DFT results

Formula; Space group; experiment; Method; Result
La2CuTiO6; P2_1/m; -; HSE06; net magnetic moment μ 0.00 Bohr magnetons per atom
Fe3CoN; Pm-3m; -; r²SCAN; enthalpy of formation -0.02 eV per atom
NaSbSe2; C2/c; NaSbSe2 (Fm-3m): band gap 1.3 eV (298 K, approximate); r²SCAN+rVV10; calculated band gap 0.56 eV
Y2Zn2Se5; I-4m2; -; r²SCAN+rVV10; enthalpy of formation -1.44 eV per atom
NiPd2F6; P6_3/mcm; -; r²SCAN+U; enthalpy of formation -1.60 eV per atom
Ba2ZnSb2; Ibam; -; HSEsol; −ΔE_rxn for O2 uptake 6.78 eV per molecule
Cu3ScO3; C222_1; -; r²SCAN; enthalpy of formation -1.64 eV per atom
LaPtPO; P-1; -; r²SCAN+rVV10; enthalpy of formation -2.19 eV per atom